According to PW6B95-D3(BJ)//ωB97X-D3(BJ), the reactant complex of the gas-phase oxidative addition Rh(acac) + NH3 → RhH(acac)(NH2) (triplet; acac: acetylacetonate) (remark: not checked against measurements; a ground state's spin is unsure) has a H − H(separated reactants) at 298 K of -103.8 kJ mol⁻¹.

According to B3LYP-D4/C-PCM, the aqueous cleavage of the Si-N bond of Si(OH)3-N(CH3)2 (a cluster model of SiCN) by water (3 further explicit waters, in pure water, associative path) (remark: this method missed its lab check; ωB97M-V's Si-N barriers are far below those from measured etch rates) has a Gibbs free energy at 25 °C of the upper point relative to the lower point (points taken from the ωB97M-V barrier) of 47.4 kJ mol⁻¹.

According to r2SCAN+rVV10, single iridium adatom on suspended monolayer PtS2 (1T polytype) without defects (adsorbed state, 48-atom supercell of the sheet) has an energy of the highest occupied state referenced to the atom-side vacuum level of -5.60 eV and a lowest unoccupied eigenvalue aligned to the electrostatic vacuum potential on the atom's side of -5.14 eV.

At the ωB97M-V//ωB97X-D3(BJ) level, Al⁺ formation with allyl radical loss by electron impact in the gas phase (e + Al(C3H5) → Al⁺ + C3H5 + 2e) (remark: not checked against measurements) shows a thermochemical threshold at 0 K of 8.41 eV.

At the r2SCAN+rVV10 level, tricarbonyl(cycloheptatriene)molybdenum adsorbed on a full inhibitor layer of acetic acid (bound by AcOH + OH* → C2H3O2* + H2O; 3.4 per nm²) on amorphous SiO2 with 4.1 OH per 100 Å² of surface (simulation cell cross-section 1.45 nm²) (remark: one patch of a glass that a learned potential made; the slab has a lower form) shows a smallest separation between an O atom of the molecule and an H atom of an inhibitor of 2.30 Å, a height of the precursor Mo atom above the topmost heavy atom of the undisturbed layer of 0.5 Å and a Q_Bader(adsorbate) of 0.00 e.

According to optB88-vdW//r2SCAN+rVV10, the reaction OH* + PhCOOH → C7H5O2* + H2O (PhCOOH = benzoic acid) on amorphous Al2O3 with 7.2 OH per 100 Å² of surface (simulation cell cross-section 1.11 nm²) (remark: r2SCAN+rVV10 missed its lab check on barriers; a lower path may exist; an unconfirmed saddle; one patch of a glass that a learned potential made; the slab has a lower form) has a ΔETS (vs. separated reactants) of -1.21 eV.

According to LAK on r2SCAN geometries, an O atom (bonded to 3 Ga; 2.83 Å from the defect) at an O vacancy (charge 0; the missing O was bonded to 3 Ga; nearest metals Ga at 1.6 Å, Ga at 1.6 Å, Ga at 2.3 Å, Ga at 3.3 Å and Ga at 3.7 Å) in amorphous gallium-zinc oxide (5:1 Ga:Zn) (remark: such values missed their lab check; a learned potential made the glass) has a ¹⁷O QCC (C_Q) of 5.19 MHz.

According to DFT-r2SCAN, interstitial H in a-InGaZnO4 at a reduced density of 5.53 g/cm³ (charge state -1, H bonded to two In atoms (1.81 and 2.04 Å), closest O 2.44 Å away from H) (remark: a learned potential made the glass; this method's wavenumbers just missed their lab check) has a highest H vibrational frequency in the harmonic approximation of 1547 1/cm and a Bader charge of H of -0.41 e.

According to LAK on r2SCAN geometries, an O atom (bonded to 2 Ga and 1 Zn; 2.50 Å from the defect) at an O vacancy holding one H (charge -1; as H on metal; the missing O was bonded to 2 In, 1 Ga and 1 Zn; nearest metals In at 2.0 Å, In at 2.2 Å, Ga at 2.2 Å, Zn at 2.3 Å and Ga at 3.5 Å) in amorphous 1:3:2 indium-gallium-zinc oxide (remark: such values missed their lab check; a learned potential made the glass; metals trap two of the electrons, and in HSE06 such forms are almost never as stable as charge +1; the sign means little, as η is near 1) has a ¹⁷O QCC (C_Q) of 2.97 MHz.

According to PBEsol on HSE06 geometries, Al-site P in aluminum nitride (AlN) (charge +1, spin 1/2, about Cs symmetry, nucleus: Al with 4 N at 1.87 to 1.95 Å, 3.13 Å from the atom with the most spin, mean of 2 alike) (remark: this charge is never the stable one) has a ²⁷Al quadrupolar coupling constant of 7.68 MHz and a Voronoi spin population of the atom of 0.014 electrons.

According to ωB97M-V//ωB97X-D3(BJ), the gas-phase DEA pathway from HfCl3(OSiH3) to the fragment anion SiH3O⁻ and its neutral counterpart HfCl3 (remark: not checked against measurements) has a thermochemical threshold at 0 K of 2.91 eV.

According to DFT-r2SCAN, a Ta atom (bonded to 6 N at 2.16 to 2.37 Å and 2 Ta at 2.75 to 2.78 Å; 4.3 Å into the electrode from the electrode's outer plane) in a stack of TaN(001)/a-HfO2/TaN(001) stack with 4.8 extra O atoms per nm² (remark: one small model of the interface; the stack has a lower, rebuilt form) has a net atomic charge of Ta from Bader analysis of the ground state of 1.71 e.